First-principles data

Calculations on BF3 on the TiN(111) surface passivated by a complete layer of NH where the next N layer would be (coverage 1.08 × 10¹⁴ cm⁻², molecular state) with vdW-DF2 (remark: not checked against measurements; an idealized termination) yield an adsorption energy (negative if bound) of -0.33 eV.
With r2SCAN+rVV10, we obtain for the reaction Si-C + HF → Si-F + H-C of one molecule with one Si-C bond in OSG network (SiCOH) of composition Si32C16O48H32 whose bridging units are 25% CH2 (at the saddle point for one representative bond, initial d(Si–C) = 1.85 Å, attacked Si bound to 2 O + 2 C, leaving C to 2 H + 2 Si, initial angles to the bond at C = 105°, 109°, 118°) (remark: the glass is a bond-switching model) an imaginary frequency ν‡ with the rest of the glass network frozen of 562 1/cm, a Si(attacked)–C(leaving) distance of 2.10 Å, a d(Si–F) between the attacked atom and the F from the molecule of 1.95 Å, a r(F_mol···H_transferred) of 1.30 Å and an interatomic distance between the departing C and the migrating H of 1.25 Å.
With scalar-relativistic r2SCAN, we obtain for the cadmium–tin neutral-atom pair in isolation (minimum-energy electronic state among those found) an energy separation of the two lowest-lying electronic configurations found at an internuclear distance of 2.2 Å of 0.99 eV and an energy separation of the two lowest-lying electronic configurations found at an internuclear distance of 2.6 Å of 0.85 eV.
Calculations on the H_i–N_O center in sinoite (disilicon dinitride oxide) (charge 0, Cs symmetry, local vibrational mode: the highest of 2, mainly a stretch of N-H) with PBEsol at r2SCAN's lattice yield a wave number within the harmonic approximation of 3419 1/cm.
With transition-state theory on r2SCAN+rVV10, we obtain for a single Ru adatom on Cu(111) with a quarter monolayer of I (remark: not checked against measurements; the adatom is metastable, as it's lower once it enters or rearranges the surface; functionals disagree on its spin; the added element's arrangement is assumed) a rate constant k_hop(25 °C) per path, easiest direction of 7.1e+09 s⁻¹, a rate constant k_hop(100 °C) per path, easiest direction of 2.5e+10 s⁻¹ and a rate constant k_hop(250 °C) per path, easiest direction of 1e+11 s⁻¹.
With PBE0-D3(BJ), we obtain for gaseous InCl3(PH3) an In-L bond length (L bound through Cl) of 2.328 Å, an In-L bond length (L bound through P) of 2.703 Å, a partial charge on the central In from IAO population analysis of 0.87 e and a net Bader charge on the In center of 1.59 e.
Calculations on v_Ir in Al3Ir intermetallic [P6_3/mmc] with LAK + defect scattering theory (remark: not checked against measurements; the lattice has imaginary phonons in one or more functionals; may not be converged with the cell's size) yield an orientationally averaged specific residual resistivity (dilute limit) of 29.9 μΩ cm per at.%.
With DFT-r2SCAN, we obtain for an O atom (neighbours Ga at 1.88 Å (which has 3 O), Zn at 2.08 Å (4 O), In at 2.18 Å (5 O), In at 2.48 Å (6 O); 2.57 Å from the defect) at an O vacancy holding one H (charge +1; as H on metal; the missing O was bonded to 2 Ga and 1 Zn; nearest metals Ga at 1.7 Å, Ga at 1.9 Å, Zn at 2.3 Å, Ga at 3.6 Å and In at 3.8 Å) in amorphous InGaZnO4 of low density (4.75 g/cm³) (remark: not checked against measurements; a learned potential made the glass; without the cell's charged background, about 0.2 eV higher per unit of positive charge; with the core hole its sign may differ) an O 1s BE shift (initial state only) vs. mean O BE of the defect-free film of 0.78 eV and an O 1s binding energy shift without final-state effects, relative to the same atom in the absence of the defect of 0.98 eV.
With binary-encounter-Bethe (BEB) theory on Hartree-Fock orbitals with an ωB97M-V threshold, we obtain for gaseous InI3 (name: indium triiodide) (remark: not checked against measurements) an electron-impact total ionization cross section (TICS) at 70 eV of 18.4 Å², an electron-impact total ionization cross section (TICS) at 100 eV of 16.9 Å², an electron-impact total ionization cross section (TICS) at 200 eV of 12.6 Å², an electron-impact total ionization cross section (TICS) at 500 eV of 7.11 Å² and an electron-impact total ionization cross section (TICS) at 1000 eV of 4.26 Å².
Calculations on CHCHCHC* dissociation to CCHCHC* + H* at the (0001) surface of cobalt with optB88-vdW//rev-vdW-DF2 (remark: the same calculation in rev-vdW-DF2 missed its lab check) yield a forward activation barrier from the adsorbed reactant of 0.45 eV.
Calculations on the reaction CNH* → CN* + H* on Al-terminated γ-TiAl(110) with r2SCAN+rVV10//rev-vdW-DF2 (remark: the same calculation in rev-vdW-DF2 missed its lab check; the slab's lower magnetic state isn't used) yield a forward activation barrier from the adsorbed reactant of 1.00 eV.
Calculations on an O atom (bonded to 3 In at 2.06 to 2.12 Å) in amorphous In-Ga oxide (In:Ga = 1:1) (defect-free, quenched sample 1) with HSE06 on r2SCAN geometries (remark: such values missed their lab check; a learned potential made the glass) yield a ¹⁷O NMR quadrupolar coupling parameter C_Q of 4.85 MHz.
Calculations on the polar Pca2₁ phase of ZrO2 with 6.25 cat.% Y and compensating vacancies on 1.56% of O sites, the Y filling adjacent cation planes perpendicular to b in turn (zero stress, Zr30Y2O63 supercell, homogeneous polarization switching via the tetragonal phase) with DFT (LDA) (remark: the same calculation in r2SCAN+rVV10 missed its lab check; real films switch at far lower fields) yield a homogeneous-switching coercive field from the path's steepest slope, forward of 7.7 MV/cm and an intrinsic E_c from the steepest slope of the path (backward) of 9.0 MV/cm.
Calculations on outward migration of nitrogen at Mo(110) (1.8 N atoms/nm², from the lowest-energy site at a depth of 2.15–4.3 Å to the lowest-energy site within 2.15 Å below the surface) with r2SCAN+rVV10 on rescaled rev-vdW-DF2 geometries yield an overall electronic energy barrier (w/o ZPVE) of 1.23 eV.
With scalar-relativistic LDA, we obtain for the lithium–gold neutral-atom pair in isolation (lowest electronic state found, head-on collision, vs. center-of-mass energy) (remark: not checked against measurements) a r_min(E = 1000 eV) of 0.3579 Å and a r_min(E = 3000 eV) of 0.2239 Å.
Calculations on the antimony–bismuth neutral-atom pair in isolation (zero of energy at infinitely separated atoms, lowest electronic state obtained) with scalar-relativistic MP2 (remark: not checked against measurements) yield an interatomic potential at 0.9 Å of 595.1 eV, an interatomic potential at 1 Å of 377.2 eV and an interatomic potential at 1.1 Å of 240.9 eV.
With transition-state theory with Eckart tunneling on PW6B95-D3(BJ)//ωB97X-D3(BJ), we obtain for the addition channel of the gas-phase MoOCl3 + SiH4 reaction leading to Mo(SiH3)(OH)Cl3 (remark: not checked against measurements; may be far slower at low pressure) a log₁₀ of the second-order rate constant (cm³ molecule⁻¹ s⁻¹) in the infinite-pressure limit at 100 °C of -34.0, a log₁₀ of the second-order rate constant (cm³ molecule⁻¹ s⁻¹) in the infinite-pressure limit at 200 °C of -29.9, a log₁₀ of the second-order rate constant (cm³ molecule⁻¹ s⁻¹) in the infinite-pressure limit at 300 °C of -27.1 and a log₁₀ of the second-order rate constant (cm³ molecule⁻¹ s⁻¹) in the infinite-pressure limit at 400 °C of -25.1.
With CCSD(T)//ωB97X-D3(BJ), we obtain for the gas-phase reaction e + GaCl2I → GaCl2 + I⁺ + 2e (remark: not checked against measurements) a 0 K thermochemical limit for the reaction of 13.17 eV.
With transition-state theory on HSE06-D3(BJ)//r2SCAN+rVV10, we obtain for CF3COOH adsorbed on a-Al2O3 with an OH site density of 7.2 sites/nm² (lateral cell area 1.11 nm², under 10 Pa of gas) (remark: not checked against measurements; one patch of a glass that a learned potential made; the slab has a lower form) a common logarithm of the fraction of sites occupied by the intact molecule at equilibrium at 250 °C, disregarding reactions of -2.0.
With r2SCAN-D4//ωB97X-D3(BJ), we obtain for the gas-phase DEA reaction C2H5F + e⁻ → CH3CHF⁻ + H (parent molecule: fluoroethane) (remark: not checked against measurements) a 0 K thermochemical limit for the reaction of 4.08 eV.
Calculations on interstitial H near the interface of Hf0.5Zr0.5O2/SiO2 on Si(001) (2.0 Å into the amorphous Hf0.5Zr0.5O2 from interface 3, the second interface of SiO2 with Hf0.5Zr0.5O2, bonded to 1 O at charge +1, bonded to 1 Hf + 1 Zr at charge -1) with DFT-HSE06 (remark: one site in one model; its depth differs with its charge) yield a net spin magnetic moment in charge state -1 of 0.00 Bohr magnetons, a d_min of the H atom (bond to Zr, q = -1) of 2.006 Å and an IAO charge of the H atom, charge state -1 of -0.36 e.
With DFT-r2SCAN, we obtain for the H_i–P_Si center in α-quartz silicon(IV) oxide (charge 0, C1 symmetry, local vibrational mode: the highest of 6, mainly a stretch of P-H) a change in harmonic wavenumber upon deuteration at the defect's H site of -689.0 1/cm and a H/D wavenumber ratio in the harmonic approximation on deuteration of the defect of 1.393.
With ωB97M-V//ωB97X-D3(BJ), we obtain for gaseous Pd(allyl)F (name: (allyl)fluoropalladium) a cation relaxation energy (E_relaxed − E_neutral geometry) of -0.34 eV and an energy change on structural relaxation of the anion after vertical electron attachment of -0.46 eV.
Calculations on the sulfur–mercury neutral-atom pair in isolation (lowest-energy electronic solution found, classical scattering integral over the repulsive part of the pair potential, energy as E_CM) with scalar-relativistic r2SCAN (remark: not checked against measurements) yield a transport cross-section σ_tr at E = 100 eV of 4.20 Å², a transport cross-section σ_tr at E = 300 eV of 2.64 Å², a transport cross-section σ_tr at E = 1000 eV of 1.44 Å² and a transport cross-section σ_tr at E = 3000 eV of 0.733 Å².
Calculations on an O atom (neighbours Ga at 1.90 Å (which has 3 O), In at 2.10 Å (4 O), In at 2.20 Å (6 O), Zn at 2.24 Å (4 O); 2.75 Å from the defect) at an O vacancy (charge +1; the missing O was bonded to 1 In, 1 Ga and 1 Zn; nearest metals Ga at 1.7 Å, In at 2.1 Å, Zn at 2.4 Å, In at 3.5 Å and In at 3.5 Å) in amorphous In-Ga-Zn oxide (In:Ga:Zn = 1:1:4) with HSE06 on r2SCAN geometries (remark: not checked against measurements; a learned potential made the glass; it may ionize in a larger cell; this form is never the stable one in HSE06) yield a ¹⁷O isotropic hyperfine coupling constant of -55.1 MHz, a principal value of A(¹⁷O) with the smallest magnitude of -47.3 MHz, an intermediate-magnitude principal component of the oxygen-17 hyperfine interaction of -47.7 MHz and a largest-magnitude principal value of the ¹⁷O hyperfine tensor of -70.2 MHz.
With DFT-HSE06, we obtain for the v_O–v_O center in ferroelectric orthorhombic hafnium dioxide (ground-state configuration in each charge state) (remark: the pair may not be bound; not checked against measurements) a hydrostatic strain-induced shift in formation energy for charge state q = +4 at ΔV/V = -1.5%, with E_F at the valence band maximum of -10 meV, a hydrostatic strain-induced shift in formation energy for charge state q = +4 at ΔV/V = +1.5%, with E_F at the valence band maximum of -17 meV, a change in defect formation energy at -2% biaxial strain in the (001) plane for charge state +4, with the Fermi level at the VBM of -49 meV, a change in defect formation energy at +2% biaxial strain in the (001) plane for charge state +4, with the Fermi level at the VBM of -15 meV, a ΔE^f (q = +4, E_F = E_v, σ ∥ [100], ε = -1%) of -28 meV and a ΔE^f (q = +4, E_F = E_v, σ ∥ [100], ε = +1%) of 11 meV.
Calculations on gaseous MoCp(CO)⁺ (triplet, cation of: carbonyl(cyclopentadienyl)molybdenum) with ωB97X-D3(BJ) yield a Mo Hirshfeld charge of 0.68 e, a Hirshfeld fragment charge of Cp of 0.26 e, a CO ligand charge (Hirshfeld) of 0.06 e, a Hirshfeld spin density on Mo of 1.74, a Cp spin population (Hirshfeld) of 0.15 and a Hirshfeld spin population on the carbonyl ligand of 0.12.
Calculations on Si_i in pentatungsten trisilicide [I4/mcm] with r2SCAN + transition-state theory with r2SCAN vibrations (remark: this method missed its lab check on diffusion in compounds; the barrier is too low for transition-state theory) yield a log10 D_d ∥ c (defect diffusivity in cm²/s, T = 300 °C) of -3.8.
Calculations on the gas-phase reaction CH3CHNC(CH3)NC(CH2)CH3 → CH3CHNCNC(CH2)CH3 + CH3 with ωB97M(2)//PBE0-D3(BJ) (remark: not checked against measurements) yield a heat of reaction, ΔH, at 298 K of 348.7 kJ mol⁻¹.
Calculations on [Te(OH)6](aq) (six-coordinate octahedral, total spin 0) with B3LYP-D4/C-PCM with no outer waters yield a max. harmonic vib. freq. of 3737 1/cm.
Calculations on Al_Hf in a stack of (010)-oriented m-HfO2 between (111)-oriented Pt electrodes (in the m-HfO2 dielectric, 3.1 Å from the terminating plane of the electrode at interface 1, first shell of 7 O, density per area 9.4×10¹³ cm⁻²) with DFT-r2SCAN (remark: one site in one model; the defect moves or rebonds away from this site) yield a number of electrons donated to the metal gate by the defect, Bader partitioning of -0.47, a closest-neighbor bond length of the Al atom, to O of 1.8 Å and a Bader partial charge of Al of 2.59 e.
Calculations on a Ga atom (neighbours O at 1.83, 1.83, 1.84 and 1.92 Å; nearest metal In at 2.93 Å) in a-In–Ga–Zn–O with cation ratio In:Ga:Zn = 4:1:1 (quenched structure 4, no defects) with DFT-r2SCAN (remark: not checked against measurements; a learned potential made the glass) yield a Ga 1s BE shift (initial state only) vs. mean Ga BE of the defect-free film of 0.15 eV.